Q: What does r²SCAN give for YMg$_2$Pd$_4$Sn in R$\bar{3}$m, #166?
A: The ΔH$_f$ is -0.73 eV atom⁻¹.

Q: What does r²SCAN give for MnAu$_3$ in I4/mmm, #139?
A: The logarithmic volume derivative of the magnetic moment is 0.28 and the bulk modulus is 138 GPa.

Task: estimate the r²SCAN result for Sc4MgHf in P4/mmm.
Answer: elastic modulus c$_{11}$ 122 GPa, elastic modulus c$_{12}$ 11.2 GPa, elastic modulus c$_{13}$ 47.5 GPa, elastic modulus c$_{33}$ 81.8 GPa, elastic modulus c$_{44}$ 52.7 GPa and elastic modulus c$_{66}$ 21.1 GPa

Task: estimate the r²SCAN result for Lu$_2$SiO$_5$ in P2$_1$/c, #14.
Answer: number of electrons in occupied 5d states per Lu atom 1.2, centroid of the occupied Lu 5d PDOS (E$_{VBM}$ = 0) -2.88 eV, number of electrons in occupied 4f states per Lu atom 14, centroid of the occupied Lu 4f PDOS (E$_{VBM}$ = 0) -1.65 eV, number of electrons in occupied 3p states per Si atom 0.9 and centroid of the occupied Si 3p PDOS (E$_{VBM}$ = 0) -4.05 eV

Task: estimate the r²SCAN+rVV10 result for Sr3ZnO in Pm-3m.
Answer: plasma frequency ω$_p$ 2.83 eV, root-mean-square Fermi velocity 3.27 ×10⁵ m/s and product of electrical resistivity ρ and carrier mean free path λ 23.9 ×10⁻¹⁶ Ω m²

Q: What does r²SCAN give for RuSi in C2/m, #12 (remark: metallic, and in good metals electrons carry most of the heat)?
A: The K/G is 2.16, the longitudinal sound velocity is 7.06 km/s, the shear sound velocity is 3.78 km/s, the mean sound velocity v$_m$ is 4.22 km/s, the Debye characteristic temperature is 539 K and the minimum phonon thermal conductivity is 1.5 W/(m·K).

Q: What does r²SCAN give for Zr$_4$InPN$_2$ in P$\bar{6}$m2, #187 (remark: metallic, and in good metals electrons carry most of the heat)?
A: The K/G is 1.60, the longitudinal sound velocity is 6.53 km/s, the shear sound velocity is 3.82 km/s, the mean sound velocity v$_m$ is 4.23 km/s, the Debye characteristic temperature is 496 K and the minimum phonon thermal conductivity is 1.2 W/(m·K).

Q: What does r²SCAN+rVV10 give for GdNHBr in P6$_3$mc, #186?
A: The magnitude of the N quadrupole coupling constant is 2.09 MHz, the highest N NQR frequency is 1.57 MHz, the main component V$_{zz}$ of the EFG tensor at H is 3.62 ×10²¹ V/m², the EFG asymmetry parameter η at the H site is 0.00, the magnitude of the H quadrupole coupling constant is 0.250 MHz and the highest H NQR frequency is 0.188 MHz.

Task: estimate the r²SCAN+rVV10 shifted to the HSE06 gap result for NaZnCl$_3$ in C2/c, #15.
Answer: direct-transition absorption onset at α = 1 × 10⁴ cm⁻¹ 5.88 eV, theoretical absorption edge offset above E$_g$ 0.06 eV, direct-transition absorption onset at α = 10 × 10⁴ cm⁻¹ 6.50 eV, 589 nm absorption coefficient due to k-conserving transitions 0.00 per μm and ideal solar cell efficiency for a 0.5 μm thick absorber with direct absorption only 0.0 %

Q: What does r²SCAN give for Sc7PS5 in Cmcm?
A: The orbital-resolved DOS at E$_F$ for Sc 3d (eV⁻¹ per Sc atom) is 0.74, the orbital-resolved DOS at E$_F$ for P 3p (eV⁻¹ per P atom) is 0.038 and the orbital-resolved DOS at E$_F$ for S 3p (eV⁻¹ per S atom) is 0.050.

Task: estimate the r²SCAN+rVV10 result for Cs8Bi2Te in Immm.
Answer: d$_{NN}$(Cs–Te) 3.78 angstrom, d$_{NN}$(Cs–Bi) 3.90 angstrom and smallest cesium–cesium separation d$_{min}$ 3.91 angstrom

Q: What does r²SCAN give for Ti$_5$Ga$_2$Al in I4/mmm, #139?
A: The mean Bader charge on titanium atoms is 0.65 e, the mean Bader charge on gallium atoms is -1.03 e and the mean Bader charge on aluminum atoms is -1.17 e.

Task: estimate the r²SCAN result for Sr$_2$Pt in Fm$\bar{3}$m, #225.
Answer: plasma frequency ω$_p$ 1.49 eV, root-mean-square Fermi velocity 5.35 ×10⁵ m/s and product of electrical resistivity ρ and carrier mean free path λ 122 ×10⁻¹⁶ Ω m²

Q: What does r²SCAN give for CsKGa$_2$H$_8$ in R$\bar{3}$, #148?
A: The magnitude of the K quadrupole coupling constant is 0.423 MHz, the highest K NQR frequency is 0.212 MHz, the main component V$_{zz}$ of the EFG tensor at Ga is 0.95 ×10²¹ V/m², the EFG asymmetry parameter η at the Ga site is 0.00, the magnitude of the Ga quadrupole coupling constant is 3.94 MHz and the highest Ga NQR frequency is 1.97 MHz.

Q: What does r²SCAN give for CuAg4Au4 in I4/mmm?
A: The number of electrons in occupied 3d states per Cu atom is 9.8, the occupied Cu 3d band centre relative to E$_F$ is -2.32 eV, the number of electrons in occupied 4d states per Ag atom is 9.9, the occupied Ag 4d band centre relative to E$_F$ is -4.73 eV, the number of electrons in occupied 5d states per Au atom is 9.8 and the occupied Au 5d band centre relative to E$_F$ is -4.42 eV.

Task: estimate the r²SCAN+rVV10 result for Ba3MgUS6 in R-3c.
Answer: average QTAIM atomic volume of Ba 26.2 Å3, average QTAIM atomic volume of Mg 5.5 Å3, average QTAIM atomic volume of U 21.2 Å3 and average QTAIM atomic volume of S 30.4 Å3